Computed values

| compound | system | functional | remark | core-level O 1s binding energy (from the vacuum level of the adsorbate-free surface, calibrated to one measured line) [eV] | core-level O 1s binding-energy shift (relative to the substrate's own line) [eV] |
|---|---|---|---|---|---|
| dehydrated amorphous SiO<sub>2</sub> with strained, exposed Si sites and 1.4 free OH/nm² | O atom (bonded to C and Hf, and to Si of the surface; O-C 1.43 Å, O-Hf 2.09 Å, O-surface Si 1.85 Å) of intact adsorbed Hf(OMe)4, θ = 0.69 nm⁻² | HSE06 ΔSCF on r2SCAN+rVV10 geometries | its lab check passed, but had no case like this; one small patch, and a learned potential made the glass; the surface is metastable, as it has a lower form; at best metastable, as a reacted form is lower | 538.90 | 0.74 |